First-principles data

the aqueous cleavage of the Sc-O bond of ScF2(H2O)-OSc(OH)2(H2O) (a cluster model of Sc2O3) by HF, 3 further explicit waters, etchant at 1 mol/L, a path on which the metal first binds the new group by ωB97M-V/SMD//B3LYP-D4 (remark: this method missed its lab check; the change with temperature is unreliable; rough, as its top isn't a saddle; the metal has fewer neighbors than in many solids, so may react far more easily than its film; the metal may hold too few waters; ωB97M-V's barriers on metals are below measured ones; forms with a further bridge, which can be much lower, were left out) -> ΔG‡(80 °C, largest rise from reactants or any earlier minimum) 54.2 kJ mol⁻¹, base-10 logarithm of the per-bond Eyring rate in s⁻¹ at 80 °C and an etchant concentration of 1 mol L⁻¹ 4.8
aqueous-phase HCl attack that cleaves the Ti–O bond of the Ti-silicate model cluster Ti(OH)₃-OSi(OH)₃, 3 further explicit waters, etchant at 1 mol/L, its parts already together, a path on which the metal first binds the new group by ωB97M-V/SMD//B3LYP-D4 (remark: this method missed its lab check; the change with temperature is unreliable; the metal has fewer neighbors than in many solids, so may react far more easily than its film; the metal may hold too few waters; ωB97M-V's barriers on metals are below measured ones; forms with a further bridge, which can be much lower, were left out) -> ΔG‡(80 °C, largest rise from reactants or any earlier minimum) 41.9 kJ mol⁻¹, log10 of the Eyring rate constant per bond (s⁻¹) at 80 °C and 1 M preassociated etchant 6.7
the aqueous cleavage of the Ge-Si bond of Ge(OSiH3)2(SiH3)-SiH3 (a cluster model of SiGe under its native oxide) by OH⁻, 3 further explicit waters, etchant at 1 mol/L, associative path by ωB97M-V/SMD//B3LYP-D4 (remark: this method missed its lab check; the change with temperature is unreliable; rough, as its top isn't a saddle; ωB97M-V's barriers for Ge and SiGe are far above those from measured etch rates) -> ΔG‡(80 °C, largest rise from reactants or any earlier minimum) 79.4 kJ mol⁻¹, base-10 logarithm of the per-bond Eyring rate in s⁻¹ at 80 °C and an etchant concentration of 1 mol L⁻¹ 1.1
HCl-mediated Ge–S bond scission in the GeS₂ model cluster GeH₂(OH)-SGeH₃ in water, 3 further explicit waters, etchant at 1 mol/L, its parts already together, direct path with no adduct by ωB97M-V/SMD//B3LYP-D4 (remark: this method missed its lab check; the change with temperature is unreliable) -> ΔG‡(80 °C, largest rise from reactants or any earlier minimum) 69.6 kJ mol⁻¹, log10 of the Eyring rate constant per bond (s⁻¹) at 80 °C and 1 M preassociated etchant 2.6
the aqueous cleavage of the Si-Si bond of Si(SiH3)(OH)2-SiH3 (a cluster model of silicon) by two HF, 3 further explicit waters, etchant at 1 mol/L, its parts already together, associative path by ωB97M-V/SMD//B3LYP-D4 (remark: this method missed its lab check; the change with temperature is unreliable) -> ΔG‡(80 °C, largest rise from reactants or any earlier minimum) 85.3 kJ mol⁻¹, log10 of the Eyring rate constant per bond (s⁻¹) at 80 °C and 1 M preassociated etchant 0.2
the aqueous cleavage of the Si-N bond of Si(NHSiH3)3-NH2 (a cluster model of silicon nitride) by HF with HCl, 3 further explicit waters, etchant at 1 mol/L, its parts already together, associative path by ωB97M-V/SMD//B3LYP-D4 (remark: this method missed its lab check; the change with temperature is unreliable; ωB97M-V's Si-N barriers are far below those from measured etch rates) -> ΔG‡(80 °C, largest rise from reactants or any earlier minimum) 35.5 kJ mol⁻¹, log10 of the Eyring rate constant per bond (s⁻¹) at 80 °C and 1 M preassociated etchant 7.6
reaction of the silicon oxynitride model cluster Si(NH₂)₃-OSiH₃ with aqueous HF₂⁻ to break the Si–O bond, 3 further explicit waters, etchant at 1 mol/L, associative path by ωB97M-V/SMD//B3LYP-D4 (remark: this method missed its lab check; the change with temperature is unreliable; probably overstates the barrier, as another protonated group would leave first) -> ΔG‡(80 °C, largest rise from reactants or any earlier minimum) 84.5 kJ mol⁻¹, base-10 logarithm of the per-bond Eyring rate in s⁻¹ at 80 °C and an etchant concentration of 1 mol L⁻¹ 0.4
aqueous-phase reaction of HF with SiH₂(OH)-SiH₂SiH₃ (Si cluster model) that breaks the Si-Si bond, 3 further explicit waters, etchant at 1 mol/L, associative path by ωB97M-V/SMD//B3LYP-D4 (remark: this method missed its lab check; the change with temperature is unreliable) -> ΔG‡(80 °C, largest rise from reactants or any earlier minimum) 84.5 kJ mol⁻¹, base-10 logarithm of the per-bond Eyring rate in s⁻¹ at 80 °C and an etchant concentration of 1 mol L⁻¹ 0.4
the aqueous cleavage of the Si-Si bond of SiH2(OH)-Si(GeH3)3 (a cluster model of SiGe) by water, 3 further explicit waters, in pure water, direct path with no adduct by ωB97M-V/SMD//B3LYP-D4 (remark: this method missed its lab check; the change with temperature is unreliable) -> ΔG‡(80 °C, largest rise from reactants or any earlier minimum) 99.9 kJ mol⁻¹, base-10 logarithm of the per-bond Eyring rate (s⁻¹) in neat water at 80 °C -1.9, ΔG‡(160 °C, largest rise from reactants or any earlier minimum) 115.5 kJ mol⁻¹, base-10 logarithm of the per-bond Eyring rate (s⁻¹) in neat water at 160 °C -1.0
the aqueous cleavage of the Ti-N bond of Ti(NH2)3-NHTi(NH2)3 (a cluster model of a nitrogen-rich nitride of Ti) by HF with H3O⁺, 3 further explicit waters, etchant at 1 mol/L, its parts already together, a path on which the metal first binds the new group by ωB97M-V/SMD//B3LYP-D4 (remark: this method missed its lab check; the change with temperature is unreliable; the vibrations don't confirm a saddle; a lower path may exist; the metal has fewer neighbors than in many solids, so may react far more easily than its film; the metal may hold too few waters; ωB97M-V's barriers on metals are below measured ones; forms with a further bridge, which can be much lower, were left out) -> ΔG‡(80 °C, largest rise from reactants or any earlier minimum) 125.2 kJ mol⁻¹, log10 of the Eyring rate constant per bond (s⁻¹) at 80 °C and 1 M preassociated etchant -5.6
aqueous cleavage of the Sn-O bond of Sn(OH)3-OIn(OH)2(H2O) (a cluster model of an oxide of In, Ga, Zn or Sn, such as IGZO or ITO) by H3PO4, 3 further explicit waters, etchant at 1 mol/L, a path on which the metal first binds the new group by ωB97M-V/SMD//B3LYP-D4 (remark: this method missed its lab check; the change with temperature is unreliable; the metal has fewer neighbors than in many solids, so may react far more easily than its film; the metal may hold too few waters; ωB97M-V's barriers on metals are below measured ones; forms with a further bridge, which can be much lower, were left out) -> ΔG‡(80 °C, largest rise from reactants or any earlier minimum) 68.8 kJ mol⁻¹, base-10 logarithm of the per-bond Eyring rate in s⁻¹ at 80 °C and an etchant concentration of 1 mol L⁻¹ 2.7, ΔG‡(160 °C, largest rise from reactants or any earlier minimum) 69.5 kJ mol⁻¹, base-10 logarithm of the per-bond Eyring rate in s⁻¹ at 160 °C and an etchant concentration of 1 mol L⁻¹ 4.6
the aqueous cleavage of the Ge-H bond of GeH(GeH3)2-H (a cluster model of germanium) by OH⁻, 4 further explicit waters, etchant at 1 mol/L, direct path with no adduct by ωB97M-V/SMD//B3LYP-D4 (remark: this method missed its lab check; the change with temperature is unreliable; ωB97M-V's barriers for Ge and SiGe are far above those from measured etch rates) -> ΔG‡(80 °C, largest rise from reactants or any earlier minimum) 129.5 kJ mol⁻¹, base-10 logarithm of the per-bond Eyring rate in s⁻¹ at 80 °C and an etchant concentration of 1 mol L⁻¹ -6.3
the aqueous cleavage of the Si-O bond of Si(CH3)(OCH3)(CH2OC(O)(C(CH3)(=CH2)))-OCH3 by acid hydrolysis with H3O⁺, 3 further explicit waters, etchant at 1 mol/L, associative path by ωB97M-V/SMD//B3LYP-D4 (remark: this method missed its lab check; the change with temperature is unreliable; probably too high, as the hydronium must stay beside the bond) -> ΔG‡(80 °C, largest rise from reactants or any earlier minimum) 75.8 kJ mol⁻¹, base-10 logarithm of the per-bond Eyring rate in s⁻¹ at 80 °C and an etchant concentration of 1 mol L⁻¹ 1.7, ΔG‡(160 °C, largest rise from reactants or any earlier minimum) 92.2 kJ mol⁻¹, base-10 logarithm of the per-bond Eyring rate in s⁻¹ at 160 °C and an etchant concentration of 1 mol L⁻¹ 1.8
In–O bond scission in InF₂(H₂O)-OIn(OH)₂(H₂O), a molecular model of In₂O₃, via acidic hydrolysis with H₃O⁺ in water, 3 further explicit waters, etchant at 1 mol/L, hydrolysis by ωB97M-V/SMD//B3LYP-D4 (remark: this method missed its lab check; the change with temperature is unreliable; the metal has fewer neighbors than in many solids, so may react far more easily than its film; the metal may hold too few waters; ωB97M-V's barriers on metals are below measured ones; forms with a further bridge, which can be much lower, were left out) -> ΔG‡(80 °C, largest rise from reactants or any earlier minimum) 54.6 kJ mol⁻¹, base-10 logarithm of the per-bond Eyring rate in s⁻¹ at 80 °C and an etchant concentration of 1 mol L⁻¹ 4.8, ΔG‡(160 °C, largest rise from reactants or any earlier minimum) 56.8 kJ mol⁻¹, base-10 logarithm of the per-bond Eyring rate in s⁻¹ at 160 °C and an etchant concentration of 1 mol L⁻¹ 6.1
the aqueous cleavage of the Ta-N bond of TaO(OH)2-NHTaO(OH)2 (a cluster model of the oxidised surface of a nitride of Ta) by HO2⁻ (keeping its O-O bond), 3 further explicit waters, etchant at 1 mol/L, a path on which the metal first binds the new group by ωB97M-V/SMD//B3LYP-D4 (remark: this method missed its lab check; the change with temperature is unreliable; a lower path may exist; the metal has fewer neighbors than in many solids, so may react far more easily than its film; the metal may hold too few waters; ωB97M-V's barriers on metals are below measured ones; forms with a further bridge, which can be much lower, were left out) -> Δ‡G at 80 °C (greatest increase from the reactants or any preceding local minimum, counting those off the path) 55.1 kJ mol⁻¹, base-10 logarithm of the per-bond Eyring rate in s⁻¹ at 80 °C and an etchant concentration of 1 mol L⁻¹ 4.7
aqueous cleavage of the Ge-F bond of [GeF5-F]²⁻ by acid hydrolysis with H3O⁺, 3 further explicit waters, etchant at 1 mol/L, dissociative path by ωB97M-V/SMD//B3LYP-D4 (remark: this method missed its lab check; the change with temperature is unreliable) -> ΔG‡(80 °C, largest rise from reactants or any earlier minimum) 77.7 kJ mol⁻¹, base-10 logarithm of the per-bond Eyring rate in s⁻¹ at 80 °C and an etchant concentration of 1 mol L⁻¹ 1.4, ΔG‡(160 °C, largest rise from reactants or any earlier minimum) 92.8 kJ mol⁻¹, base-10 logarithm of the per-bond Eyring rate in s⁻¹ at 160 °C and an etchant concentration of 1 mol L⁻¹ 1.8
Si-N bond breaking by H2O (H₂SO₄-assisted, aqueous, Si3N4 cluster model Si(NH₂)₃-N(SiH₃)₂), 3 further explicit waters, etchant at 1 mol/L, its parts already together, associative path by ωB97M-V/SMD//B3LYP-D4 (remark: this method missed its lab check; the change with temperature is unreliable; probably overstates the barrier, as another protonated group would leave first; ωB97M-V's Si-N barriers are far below those from measured etch rates) -> Δ‡G at 80 °C (greatest increase from the reactants or any preceding local minimum, counting those off the path) 89.9 kJ mol⁻¹, log10 of the Eyring rate constant per bond (s⁻¹) at 80 °C and 1 M preassociated etchant -0.4, Δ‡G at 160 °C (greatest increase from the reactants or any preceding local minimum, counting those off the path) 90.9 kJ mol⁻¹, log10 of the Eyring rate constant per bond (s⁻¹) at 160 °C and 1 M preassociated etchant 2.0
NH₃-mediated Si–O bond hydrolysis in Si(OSiH₃)(OH)₂–OSiH₃ (SiO₂ cluster model) in water, 3 further explicit waters, etchant at 1 mol/L, associative path by ωB97M-V/SMD//B3LYP-D4 (remark: this method missed its lab check; the change with temperature is unreliable) -> ΔG‡(80 °C, largest rise from reactants or any earlier minimum) 80.4 kJ mol⁻¹, base-10 logarithm of the per-bond Eyring rate in s⁻¹ at 80 °C and an etchant concentration of 1 mol L⁻¹ 1.0
aqueous SiH(NH₂)₂-NHSiH₃ + H2O reaction assisted by H₃PO₄ (Si–N cleavage, cluster model of hydrogen-rich nitride or polysilazane), 3 further explicit waters, etchant at 1 mol/L, associative path by ωB97M-V/SMD//B3LYP-D4 (remark: this method missed its lab check; the change with temperature is unreliable; probably overstates the barrier, as another protonated group would leave first; ωB97M-V's Si-N barriers are far below those from measured etch rates) -> Δ‡G at 80 °C (greatest increase from the reactants or any preceding local minimum, counting those off the path) 69.6 kJ mol⁻¹, base-10 logarithm of the per-bond Eyring rate in s⁻¹ at 80 °C and an etchant concentration of 1 mol L⁻¹ 2.6, Δ‡G at 160 °C (greatest increase from the reactants or any preceding local minimum, counting those off the path) 70.9 kJ mol⁻¹, base-10 logarithm of the per-bond Eyring rate in s⁻¹ at 160 °C and an etchant concentration of 1 mol L⁻¹ 4.4
silicon-germanium bond oxidation by an aqueous etchant of H₂O₂ plus NH₃ in the Si(GeH₃)(OH)₂-GeH₃ cluster used to model SiGe, 3 further explicit waters, etchant at 1 mol/L, its parts already together, multistep oxidation by ωB97M-V/SMD//B3LYP-D4 (remark: this method missed its lab check; the change with temperature is unreliable; ωB97M-V's barriers for Ge and SiGe are far above those from measured etch rates) -> ΔG‡(80 °C, largest rise from reactants or any earlier minimum) 54.3 kJ mol⁻¹, log10 of the Eyring rate constant per bond (s⁻¹) at 80 °C and 1 M preassociated etchant 4.8
aqueous cleavage of the Ge-Ge bond of GeH3-GeH3 (a cluster model of germanium) by OH⁻, 3 further explicit waters, etchant at 1 mol/L, direct path with no adduct by ωB97M-V/SMD//B3LYP-D4 (remark: this method missed its lab check; the change with temperature is unreliable; ωB97M-V's barriers for Ge and SiGe are far above those from measured etch rates) -> ΔG‡(80 °C, largest rise from reactants or any earlier minimum) 113.8 kJ mol⁻¹, base-10 logarithm of the per-bond Eyring rate in s⁻¹ at 80 °C and an etchant concentration of 1 mol L⁻¹ -4.0
the aqueous cleavage of the Al-O bond of AlF2(H2O)-OAl(OH)2(H2O) (a cluster model of Al2O3) by OH⁻, 3 further explicit waters, etchant at 1 mol/L, hydrolysis by ωB97M-V/SMD//B3LYP-D4 (remark: this method missed its lab check; the change with temperature is unreliable; the metal has fewer neighbors than in many solids, so may react far more easily than its film; the metal may hold too few waters; ωB97M-V's barriers on metals are below measured ones; forms with a further bridge, which can be much lower, were left out) -> ΔG‡(80 °C, largest rise from reactants or any earlier minimum) 18.4 kJ mol⁻¹, base-10 logarithm of the per-bond Eyring rate in s⁻¹ at 80 °C and an etchant concentration of 1 mol L⁻¹ 10.1
the aqueous oxidation of the Ge-Si bond of GeH(SiH3)F-SiH3 (a cluster model of SiGe) by H2O2, 3 further explicit waters, etchant at 1 mol/L, multistep oxidation by ωB97M-V/SMD//B3LYP-D4 (remark: this method missed its lab check; the change with temperature is unreliable; ωB97M-V's barriers for Ge and SiGe are far above those from measured etch rates) -> ΔG‡(80 °C, largest rise from reactants or any earlier minimum) 110.3 kJ mol⁻¹, base-10 logarithm of the per-bond Eyring rate in s⁻¹ at 80 °C and an etchant concentration of 1 mol L⁻¹ -3.4
In(OH)₂(H₂O)-OIn(OH)₂(H₂O) + NH₂OH(aq) (In–O cleavage, attack via the etchant's O, In₂O₃ cluster model), 3 further explicit waters, etchant at 1 mol/L, a path on which the metal first binds the new group by ωB97M-V/SMD//B3LYP-D4 (remark: this method missed its lab check; the change with temperature is unreliable; the metal has fewer neighbors than in many solids, so may react far more easily than its film; the metal may hold too few waters; ωB97M-V's barriers on metals are below measured ones; forms with a further bridge, which can be much lower, were left out) -> Δ‡G at 80 °C (greatest increase from the reactants or any preceding local minimum, counting those off the path) 49.4 kJ mol⁻¹, base-10 logarithm of the per-bond Eyring rate in s⁻¹ at 80 °C and an etchant concentration of 1 mol L⁻¹ 5.6
H₃PO₄-mediated Ge–O bond scission in the GeO₂ model cluster GeF₃-OGe(OH)₃ in water, 3 further explicit waters, etchant at 1 mol/L, associative path by ωB97M-V/SMD//B3LYP-D4 (remark: this method missed its lab check; the change with temperature is unreliable) -> ΔG‡(80 °C, largest rise from reactants or any earlier minimum) 49.2 kJ mol⁻¹, base-10 logarithm of the per-bond Eyring rate in s⁻¹ at 80 °C and an etchant concentration of 1 mol L⁻¹ 5.6, ΔG‡(160 °C, largest rise from reactants or any earlier minimum) 50.2 kJ mol⁻¹, base-10 logarithm of the per-bond Eyring rate in s⁻¹ at 160 °C and an etchant concentration of 1 mol L⁻¹ 6.9
aqueous oxidation of the Si-Si bond of Si(SiH3)(NH2)(OH)-SiH3 (a cluster model of silicon with nitrogen) by H2O2, 3 further explicit waters, etchant at 1 mol/L, multistep oxidation by ωB97M-V/SMD//B3LYP-D4 (remark: this method missed its lab check; the change with temperature is unreliable) -> ΔG‡(80 °C, largest rise from reactants or any earlier minimum) 81.5 kJ mol⁻¹, base-10 logarithm of the per-bond Eyring rate in s⁻¹ at 80 °C and an etchant concentration of 1 mol L⁻¹ 0.8
HF-mediated Si–O bond scission in the SiO₂ model cluster Si(OSiH₃)F₂-OSiH₃ in water, 4 further explicit waters, etchant at 1 mol/L, associative path by ωB97M-V/SMD//B3LYP-D4 (remark: this method missed its lab check; the change with temperature is unreliable) -> ΔG‡(80 °C, largest rise from reactants or any earlier minimum) 53.9 kJ mol⁻¹, base-10 logarithm of the per-bond Eyring rate in s⁻¹ at 80 °C and an etchant concentration of 1 mol L⁻¹ 4.9
neutral hydrolysis of the Si(OH)₂-Si backbond in water on an edge of the H-capped Si10 cage model of Si(100), 3 further explicit waters, in pure water, direct path with no adduct by ωB97M-V/SMD//B3LYP-D4 (remark: this method missed its lab check; the change with temperature is unreliable) -> ΔG‡(80 °C, largest rise from reactants or any earlier minimum) 75.6 kJ mol⁻¹, base-10 logarithm of the per-bond Eyring rate (s⁻¹) in neat water at 80 °C 1.7, ΔG‡(160 °C, largest rise from reactants or any earlier minimum) 89.7 kJ mol⁻¹, base-10 logarithm of the per-bond Eyring rate (s⁻¹) in neat water at 160 °C 2.1
aqueous cleavage of the Si-F bond of Si(OSiH3)3-F (a cluster model of fluorinated SiO2) by HO2⁻ (keeping its O-O bond), 3 further explicit waters, etchant at 1 mol/L, associative path by ωB97M-V/SMD//B3LYP-D4 (remark: this method missed its lab check; the change with temperature is unreliable) -> ΔG‡(80 °C, largest rise from reactants or any earlier minimum) 37.2 kJ mol⁻¹, base-10 logarithm of the per-bond Eyring rate in s⁻¹ at 80 °C and an etchant concentration of 1 mol L⁻¹ 7.4
breaking of the Si–N bond by two molecules of aqueous HF in a Si(NH₂)₃-NHSiH₃ cluster representing silicon nitride, 3 further explicit waters, etchant at 1 mol/L, its parts already together, associative path by ωB97M-V/SMD//B3LYP-D4 (remark: this method missed its lab check; the change with temperature is unreliable; probably overstates the barrier, as another protonated group would leave first; ωB97M-V's Si-N barriers are far below those from measured etch rates) -> ΔG‡(80 °C, largest rise from reactants or any earlier minimum) 47.9 kJ mol⁻¹, log10 of the Eyring rate constant per bond (s⁻¹) at 80 °C and 1 M preassociated etchant 5.8
breaking of the Zr-O bond in a cluster model of ZrO₂, Zr(OH)₃-OZr(OH)₃, on reaction with OH⁻ in the aqueous phase, 3 further explicit waters, etchant at 1 mol/L, hydrolysis by ωB97M-V/SMD//B3LYP-D4 (remark: this method missed its lab check; the change with temperature is unreliable; the metal has fewer neighbors than in many solids, so may react far more easily than its film; the metal may hold too few waters; ωB97M-V's barriers on metals are below measured ones; forms with a further bridge, which can be much lower, were left out) -> ΔG‡(80 °C, largest rise from reactants or any earlier minimum) 50.9 kJ mol⁻¹, base-10 logarithm of the per-bond Eyring rate in s⁻¹ at 80 °C and an etchant concentration of 1 mol L⁻¹ 5.3
aqueous-phase scission of the germanium–oxygen bond in GeF₃-OGe(OH)₃ (a molecular model for GeO₂) by H₂O₂ (whose oxygen–oxygen bond stays intact), 3 further explicit waters, etchant at 1 mol/L, associative path by ωB97M-V/SMD//B3LYP-D4 (remark: this method missed its lab check; the change with temperature is unreliable) -> ΔG‡(80 °C, largest rise from reactants or any earlier minimum) 44.7 kJ mol⁻¹, base-10 logarithm of the per-bond Eyring rate in s⁻¹ at 80 °C and an etchant concentration of 1 mol L⁻¹ 6.3